Compound & Space group & Case & Method & Result \\
\hline
Mg12PtIn3 & P4/mmm & In_{i}⁰ center, 32-atom cell & vdW-DF2 & density of states within about 0.4 eV of the Fermi level 0.393 states/eV per atom \\
Co2PdPt & P-1 & - & DFT (PBEsol) & density of states within about 0.4 eV of the Fermi level 1.041 states/eV per atom; spin polarisation near the Fermi level -66.54 %; largest spin moment on one atom 1.899 μB \\
W2N (ditungsten nitride) & P63/mmc & V_{W}⁰ center, 24-atom cell & HISS & density of states within about 0.4 eV of the Fermi level 0.372 states/eV per atom \\
V5Ga2C3 & R-3m & neutral vanadium-on-Ga antisite defect, 40-atom cell & DFT (PBEsol) & density of states within about 0.4 eV of the Fermi level 0.575 states/eV per atom \\
PdTa2Te6 & C2/m & V_{Te}⁰ center (site 1 of 3), 27-atom cell & SCAN+rVV10 & density of states within about 0.4 eV of the Fermi level 0.376 states/eV per atom \\
Sr3YPd4 & Cm & - & MS0 & density of states within about 0.4 eV of the Fermi level 0.385 states/eV per atom \\
TaTi3C4 & Pm-3m & C_{i}⁰ center, 32-atom cell & HISS & density of states within about 0.4 eV of the Fermi level 0.179 states/eV per atom \\
Ti3Ta2NbRu6 & I4/mmm & V_{Ru}⁰ center (next to 2 Nb, 2 Ta and 4 Ti), 24-atom cell & HSE03 & density of states within about 0.4 eV of the Fermi level 0.475 states/eV per atom \\